Simulation summary

Task: estimate the r²SCAN result for the neutral zirconium vacancy (V_Zr) in Pb4ZrTi3O12 [I4mm, #107] (zirconium chemical potential at its upper limit).
Answer: defect formation energy 13.5 eV

Task: estimate the r²SCAN result for the neutral germanium vacancy (V_Ge) in Mo5Ge3 [I4/mcm, #140] (Wyckoff position 4a at (0, 0, 0.25), Ge-rich limit).
Answer: defect formation energy 0.9 eV

Task: estimate the r²SCAN result for the neutral zirconium vacancy (V_Zr) in ordered Hf0.5Zr0.5O2 [P-1, #2] (zirconium chemical potential at its upper limit).
Answer: defect formation energy 15.2 eV

Task: estimate the r2SCAN+rVV10 result for the neutral cadmium vacancy (V_Cd) in Mg2CdSe3 [Cc, #9] (cadmium chemical potential at its upper limit).
Answer: defect formation energy 4.3 eV